First-principles data

FeNiB (Fmmm), (110) surface, 5.3 Å film
functional: PET-OMat-S (machine-learned potential)
surface energy per unit area: 2.40 J/m2